Simulation summary

At the r²SCAN + SOC level, CB electrons in La<sub>2</sub>MgO<sub>4</sub> [Cmce, #64] shows a Seebeck coefficient S at T = 600 K and doping concentration 1e+18 cm⁻³ of -592 μV/K, a Seebeck coefficient S at T = 600 K and doping concentration 1e+19 cm⁻³ of -394 μV/K, a Seebeck coefficient S at T = 600 K and doping concentration 1e+20 cm⁻³ of -203 μV/K and a Seebeck coefficient S at T = 600 K and doping concentration 1e+21 cm⁻³ of -57 μV/K.
According to r²SCAN + SOC, electrons in Ti2CS [P63/mmc] (remark: The undoped crystal's own electrons and holes change the coefficient by 10 μV/K or more up to 10²¹ per cm³ at 300 K, up to 10²¹ at 600 K and up to 10²¹ at 900 K, and the second set's often at heavier doping and lower temperature too. Those values hang on the overlap, and on giving electrons and holes the same relaxation time. r2SCAN can close a real gap) has a Seebeck coefficient S at T = 600 K and doping concentration 1e+18 cm⁻³ of -29 μV/K, a Seebeck coefficient S at T = 600 K and doping concentration 1e+19 cm⁻³ of -29 μV/K, a Seebeck coefficient S at T = 600 K and doping concentration 1e+20 cm⁻³ of -30 μV/K and a Seebeck coefficient S at T = 600 K and doping concentration 1e+21 cm⁻³ of -37 μV/K.
At the HSE06 level, hole transport in double perovskite Ba<sub>2</sub>DyNbO<sub>6</sub> shows a Seebeck coefficient S at T = 600 K and doping concentration 1e+18 cm⁻³ of 816 μV/K, a Seebeck coefficient S at T = 600 K and doping concentration 1e+19 cm⁻³ of 618 μV/K, a Seebeck coefficient S at T = 600 K and doping concentration 1e+20 cm⁻³ of 420 μV/K and a Seebeck coefficient S at T = 600 K and doping concentration 1e+21 cm⁻³ of 223 μV/K.
According to r²SCAN + SOC, CB electrons in La<sub>2</sub>O<sub>5</sub>Sn [Pnma, #62] has a Seebeck coefficient S at T = 600 K and doping concentration 1e+18 cm⁻³ of -492 μV/K, a Seebeck coefficient S at T = 600 K and doping concentration 1e+19 cm⁻³ of -296 μV/K and a Seebeck coefficient S at T = 600 K and doping concentration 1e+20 cm⁻³ of -122 μV/K.
At the r²SCAN + SOC level, electrons in NaInW2O8 [P2/c] (remark: The electrons are so heavy that they may hop rather than move in bands, which the calculation assumes) shows a Seebeck coefficient S at T = 600 K and doping concentration 1e+18 cm⁻³ of -812 μV/K, a Seebeck coefficient S at T = 600 K and doping concentration 1e+19 cm⁻³ of -614 μV/K, a Seebeck coefficient S at T = 600 K and doping concentration 1e+20 cm⁻³ of -415 μV/K and a Seebeck coefficient S at T = 600 K and doping concentration 1e+21 cm⁻³ of -213 μV/K.
At the r²SCAN + SOC level, CB electrons in CuGaSeTe [Cc, #9] (remark: The undoped crystal's own electrons and holes change the coefficient by 10 μV/K or more up to 10¹⁸ per cm³ at 900 K, and the second set's often at heavier doping and lower temperature too. Those values hang on the gap, and on giving electrons and holes the same relaxation time. r2SCAN usually makes a gap too narrow. HSE06 gives these bands a gap of 1.26 eV) shows a Seebeck coefficient S at T = 600 K and doping concentration 1e+18 cm⁻³ of -284 μV/K, a Seebeck coefficient S at T = 600 K and doping concentration 1e+19 cm⁻³ of -134 μV/K and a Seebeck coefficient S at T = 600 K and doping concentration 1e+20 cm⁻³ of -104 μV/K.
According to HSE06 + SOC, hole transport in SSe<sub>3</sub>Zn<sub>4</sub> [P-43m, #215] has a Seebeck coefficient S at T = 600 K and doping concentration 1e+18 cm⁻³ of 608 μV/K, a Seebeck coefficient S at T = 600 K and doping concentration 1e+19 cm⁻³ of 411 μV/K, a Seebeck coefficient S at T = 600 K and doping concentration 1e+20 cm⁻³ of 224 μV/K and a Seebeck coefficient S at T = 600 K and doping concentration 1e+21 cm⁻³ of 93 μV/K.
At the r²SCAN + SOC level, electrons in TeF4 [P212121] shows a Seebeck coefficient S at T = 600 K and doping concentration 1e+18 cm⁻³ of -722 μV/K, a Seebeck coefficient S at T = 600 K and doping concentration 1e+19 cm⁻³ of -523 μV/K, a Seebeck coefficient S at T = 600 K and doping concentration 1e+20 cm⁻³ of -328 μV/K and a Seebeck coefficient S at T = 600 K and doping concentration 1e+21 cm⁻³ of -146 μV/K.